Computed values

crystal & symmetry & theory & calculated VBM–CBM gap [eV] \\
\hline
PRhSb & P21/c & hybrid DFT (HSE06) & 0.73 \\
B2BaF4O2 & P21/c & DD-r2SCANH with spin-orbit coupling & 10.70 \\
Cd3Te2Cl2 & I213 & hybrid DFT (HSE06) & 2.56 \\
LiAlO2 & P63mc & an optimally tuned hybrid & 10.30 \\
Br6CuInRb2 & R-3 & r2SCAN+rVV10 & 0.00 \\
CNbW & R3m & DFT (r2SCAN) & 0.00 \\
NaAgGa2O4 & I-4 & hybrid DFT (HSE06) & 2.46 \\
calcium scandium silicate & Ia-3d & an optimally tuned hybrid & 7.49 \\
Li2O4TiZn & C2221 & DD-r2SCANH with spin-orbit coupling & 7.39 \\
Ba(OH)2·H2O & Pmc21 & hybrid DFT (HSE06) & 6.11 \\
B4Ir2Rh3Y2 & Fmmm & DFT (r2SCAN) & 0.00 \\
Li3Al3O2(CN2)4 & P-3m1 & hybrid DFT (HSE06) & 4.78 \\
Mn2VW & Fm-3m & DFT (PBE) & 0.00 \\
Ge3Hf5Te4 & P-3m1 & r2SCAN+rVV10 & 0.00 \\
La3Mg2O9Sb & P1 & hybrid DFT (HSE06) & 4.92 \\
Ce2Lu2O7 & P-4m2 & hybrid DFT (HSE06) & 3.47 \\
BeSiO3 & Ibam & hybrid DFT (HSE06) & 7.51 \\
Cs2F6HgZn & Fm-3m & DD-r2SCANH with spin-orbit coupling & 6.03 \\
Cl2LaO2Y & Pmma & DFT (r2SCAN) & 4.93 \\
anhydrous beryllium sulfate & Pc & hybrid DFT (HSE06) & 8.90 \\
double perovskite Ba2CoMoO6 & - & r2SCAN+U & 2.19 \\
CsMoO2F3 & Imma & hybrid DFT (HSE06) & 5.15 \\
gallium(III) arsenate & C2221 & hybrid DFT (HSE06) & 5.40 \\
BeMgTe4Zn2 & Pm & HSEsol & 2.53 \\